* ordered In2S1.5Te1.5 (C2/m), +2% biaxial strain in the (100) plane, other dimensions held: DFT-LDA electronic DOS in a window of about ±0.2 eV centered on the Fermi energy 0.174 states/eV per atom